Simulation summary

* ordered Hf<sub>0.5</sub>Ti<sub>0.5</sub>F<sub>4</sub> [P2, no. 3]: PBE+D3(BJ) mean distance from the F site to its first shell of neighbours 1.988 Å